Calculated properties

[DFT (r2SCAN)] Zr₂BaSrO₆ (space group P4/mmm, no. 123): formation energy = -3.6 eV atom⁻¹
[DFT (r2SCAN)] Ni₃Pt₂Mn (space group Pmmm, no. 47), pressure: 12 GPa: N(E) within ~0.2 eV of E_F = 0.791 states/eV per atom, spin polarization ratio near the Fermi energy = -35.97 %, largest single-site spin moment (m_max) = 3.532 μ_B